DFT results

compound	symmetry	system	method	remark	result
Mg5STe4	I-4m2	-	DFT-r2SCAN	-	hole mass (harmonic mean over directions) 0.534 m_e
ZnCaK2F6	Fm-3m	-	BEEF-vdW	doubtful	hole mass (harmonic mean over directions) 2.043 m_e
Cd2RbBO3BrCl	R3	-	AM05	-	hole mass (harmonic mean over directions) 2.124 m_e; shear modulus (Hill average) 8.73 GPa; Young's modulus (Hill average) 23.25 GPa; highest zone-centre vibration of the computed cell 1237 cm⁻¹; Poisson's ratio (Hill average) 0.332; longitudinal speed of sound in a polycrystal 3.222 km/s
Sr4Mg4SiGe3	Pm	-	DFT-HSE06	-	hole mass (harmonic mean over directions) 0.235 m_e; energy of mixing from SrMgSi and SrMgGe in the Pnma structure 0.153 meV/atom
BiLi2RbCl6	R-3	-	AM05	-	hole mass (harmonic mean over directions) 3.064 m_e
rocksalt SrO	-	at 12 GPa	DFT-PBEsol	doubtful	hole mass (harmonic mean over directions) 0.926 m_e
Cd4MgTe3S2	Cm	-	r2SCAN+D3(BJ)	-	hole mass (harmonic mean over directions) 0.336 m_e
ordered Si1.5Ge1.5N4	Cc	-	GAM	doubtful	hole mass (harmonic mean over directions) 1.614 m_e
ZnYSbS	R-3m	-	r2SCAN+D3(BJ)	-	hole mass (harmonic mean over directions) 0.284 m_e
SnHf2S6	C2/m	-	r2SCAN+D3(BJ)	-	hole mass (harmonic mean over directions) 0.940 m_e
YSbV2O8	P2	-	DFT-r2SCAN	doubtful	hole mass (harmonic mean over directions) 1.811 m_e
ScLiSTe	R-3m	-	TASK	-	hole mass (harmonic mean over directions) 1.062 m_e
Zn4Hg2SeTe5	P3m1	-	DFT-r2SCAN	doubtful: the gap is so narrow that the bands may be inverted	hole mass (harmonic mean over directions) 0.170 m_e
Ag2ZnSiS2TeSe	Cm	-	r2SCAN-L	-	hole mass (harmonic mean over directions) 0.627 m_e; energy of mixing from Ag2ZnSiS2Te2 and Ag2ZnSiS2Se2 in the Fmm2 structure -2.748 meV/atom
Ta2AlScO8	Cmmm	-	WC	-	hole mass (harmonic mean over directions) 1.931 m_e
Cd4HgSSe4	Imm2	-	DFT-PBEsol	doubtful: the gap is so narrow that the bands may be inverted	hole mass (harmonic mean over directions) 0.091 m_e
MgCa3Se4	Pm-3m	-	DFT-r2SCAN	-	hole mass (harmonic mean over directions) 0.394 m_e; highest zone-centre vibration of the computed cell 219.6 cm⁻¹; energy of mixing from MgSe and CaSe in the Fm-3m structure 47.79 meV/atom
Li3FrS2	P-3m1	-	SCAN+rVV10	-	hole mass (harmonic mean over directions) 2.554 m_e
Cd3HgSe2Te2	Cmm2	-	TASK	-	hole mass (harmonic mean over directions) 0.247 m_e
CaB2S4	Cccm	-	DFT-r2SCAN	doubtful	hole mass (harmonic mean over directions) 0.639 m_e
HgCdMgTe3	Imm2	-	DFT-PBEsol	-	hole mass (harmonic mean over directions) 0.162 m_e; shear modulus (Hill average) 13.11 GPa; Young's modulus (Hill average) 35.42 GPa; Poisson's ratio (Hill average) 0.351; longitudinal speed of sound in a polycrystal 3.118 km/s
AlBNAs	Amm2	-	vdW-DF	doubtful	hole mass (harmonic mean over directions) 0.378 m_e
Mg5SeS2Te2	Imm2	-	revTPSS	-	hole mass (harmonic mean over directions) 0.545 m_e
Cu2AgFrTeSe	Cm	1 + 1 superlattice	TASK	-	hole mass (harmonic mean over directions) 0.661 m_e